| Formula | Space group | Case | Theory | Median speed (heat carriers along the worst direction) [km/s] | Median lifetime (heat carriers along the worst direction) [ps] |
|---|---|---|---|---|---|
| AuSeO₄ | P-1 | at a temperature of 300 K | r²SCAN+rVV10 | 0.91 | 8.1 |